Calculated properties

## HfTiN (Cmmm)
r2SCAN results
cell parameter a: 7.021 Å
cell length b: 7.499 Å
cell length c: 3.142 Å

## ordered Mg0.5Zn0.5Br2 (C2/m), 2D sheet, 1 layer thick
LDA results
VBM depth below vacuum: 7.40 eV